Calculated properties

1. NiAl(110) (clean surface), surface Ni atom (bonded to 6 Al and 4 Ni, and to C of the adsorbate; level with the adsorbate-free surface's top heavy atom; one of 2 alike) beside intact adsorbed Mo(CO)6, coverage 1.08 per nm²: r²SCAN on r²SCAN+rVV10 geometries (remark: at best metastable, as a reacted form is lower) initial-state Bader charge of Ni (no core hole) -1.22 e, Bader charge of Ni with the core hole (hole charge included) -0.58 e
2. TaN (P-6m2), interstitial Ni: r2SCAN Bader charge on Ni -0.38 e, Ni magnetic moment 0.0 μB, trace of the relaxation volume tensor 13.1 Å^3, closest Ni-N contact 1.85 angstrom, closest Ni-Ta contact 2.34 angstrom